- P-4m2 InGaAs2(100) [zincblende (110)]/Pm-3m KMgF3(100) heterostructure: r2SCAN+rVV10 with HSE06 band edges valence band discontinuity ΔEv (positive if higher in InGaAs2) 5.10 eV, conduction band discontinuity ΔEc (positive if higher in InGaAs2) -4.14 eV